{"compound": "Rb2Li2ThO4", "space_group": "C2/m", "method": "PBEsol", "atomic volume [Å3/atom]": 17}
{"compound": "Hf2TiSSe5", "space_group": "Cm", "system": "at 6 GPa", "method": "SCAN+rVV10", "atomic volume [Å3/atom]": 21}